Calculated properties

Crystal, Space group, System, Method, Remark, Result
Ba3Fe2InO9, P-3m1, -, GGA-PBEsol, -, N(E) within ~0.4 eV of E_F 0.246 states/eV per atom; spin polarisation of the electronic states near the Fermi level -9.85 %; maximum local spin moment 2.645 μ_B
PtCr4Mo, No. 216, "point defect H_{i}[0], periodic cell with 24 atoms", r²SCAN+SOC, -, N(E) within ~0.4 eV of E_F 0.836 states/eV per atom
Zr3NaO6, No. 8, -, GGA-PBEsol, -, N(E) within ~0.4 eV of E_F 0.339 states/eV per atom
CuAuPtTi, No. 119, "point defect Cu_{Ti}[0], periodic cell with 32 atoms", vdW-DF, -, N(E) within ~0.4 eV of E_F 0.626 states/eV per atom
SnGe9, I-4m2, "neutral Ge vacancy (site 5 of 5), 30-atom cell", GGA-PBEsol, -, N(E) within ~0.4 eV of E_F 0.215 states/eV per atom
AlPt7, No. 225, "point defect Vac_{Pt}[0] (next to 2 Al and 10 Pt), periodic cell with 32 atoms", SOGGA, -, N(E) within ~0.4 eV of E_F 0.957 states/eV per atom
InCu8Mg3, No. 8, "point defect Cu_{Mg}[0] (next to 12 Cu, 1 In and 3 Mg), periodic cell with 36 atoms", HSE, -, N(E) within ~0.4 eV of E_F 0.317 states/eV per atom
Ga3Zn4AgSr2, No. 115, "point defect Zn_{i}[0], periodic cell with 30 atoms", GGA-PBEsol, -, N(E) within ~0.4 eV of E_F 0.412 states/eV per atom
MgTi4O8, I-4m2, "neutral O vacancy (3-fold site), 26-atom cell", GGA-PBEsol, "doubtful: the average over energy may be far from the value at the Fermi level itself, and can even change the other way", N(E) within ~0.4 eV of E_F 0.417 states/eV per atom
AuPd2Ba5, No. 69, "point defect Vac_{Pd}[0], periodic cell with 32 atoms", GGA-PBEsol, doubtful: it relaxed to a cell whose proportions differ from the given one's by over 8%, N(E) within ~0.4 eV of E_F 0.780 states/eV per atom
Al12W, No. 204, -, GGA-PBEsol, -, N(E) within ~0.4 eV of E_F 0.332 states/eV per atom
MoW4TaN6, No. 156, -, OFR2, -, N(E) within ~0.4 eV of E_F 0.669 states/eV per atom
Nb4Zr3N7, No. 8, "point defect Vac_{Zr}[0] (site 2 of 3), periodic cell with 42 atoms", vdW-DF-cx, -, N(E) within ~0.4 eV of E_F 0.259 states/eV per atom
CoTiGe, No. 62, "point defect Ga_{Ge}, 1 out of 8", HSE, -, N(E) within ~0.4 eV of E_F 0.434 states/eV per atom
Bi2Zr6As, No. 157, -, r²SCAN+D3(BJ)+SOC, -, N(E) within ~0.4 eV of E_F 0.758 states/eV per atom
Sn7Ru2La3, No. 10, "point defect Sn_{Ru}[0], periodic cell with 24 atoms", optB88-vdW, -, N(E) within ~0.4 eV of E_F 0.520 states/eV per atom